Computed values

rev-vdW-DF2 gives the step in which adsorbed ScCl₃ and adsorbed AlI₂ react to give adsorbed AlClI₂ and adsorbed ScCl₂ on Al/Sc-terminated Al₃Sc(111) (remark: the barrier may be too low, as DFT didn't follow the whole path) a Sc-Cl distance in the transition state (breaking bond) of 2.91 Å, a Cl-Al distance in the transition state (forming bond) of 2.51 Å, a magnitude of the transition state's imaginary frequency (rigid slab) of 28 cm-1, a net Bader charge on the adsorbate in the transition state of -1.10 e and a zero-point correction to the forward barrier of -0.01 eV.